formula; symmetry; system; method; remark; ΔE_f [eV per atom]
InGa2Sb3Te9; -; 2D slab; MACE-MPA-0 (machine-learned potential); -; -0.19
W2MoS5Se; Cm; -; PBE+D3(BJ); -; -0.90
SbTaBi2I2; P-6m2; -; LAK; doubtful: it includes the strain energy of another functional's geometry; 0.42
BaSrHfTiO6; Pmm2; -; TPSS; -; -3.32
TaRhIr2; P4/mmm; -; WC; doubtful: it includes the strain energy of another functional's geometry; -0.66
TaGe2Sb; R3m; -; PBEsol; -; 0.18
Ta2RuIrO8; Cmmm; -; PBE; -; -1.85
TaCo2Ag; P4/mmm; -; PET-OMat-S (machine-learned potential); -; 0.10